Calculated properties

Q: What does r2SCAN give for a Mg2BaGe2(100) slab [No. 139] (d_slab = 6.9 Å)?
A: The DOS near E_F (about ±0.2 eV) is 0.487 states/eV per atom.

Task: estimate the HSE06 result for a (110)-oriented slab of AgPt (~8 Å thick ({100} of the parent cubic lattice), outermost Ag replaced by Au).
Answer: electron work function 5.3 eV

Task: estimate the HSE06 result for Ag2Li3Lu [No. 12].
Answer: average volume per atom 20 Å³/atom

Task: estimate the LDA result for the neutral Sc vacancy (V_Sc) in ScRbTe2 [No. 194] (32-atom supercell, elemental reference states) (remark: doubtful: it includes the strain energy of another functional's geometry).
Answer: formation energy 5.5 eV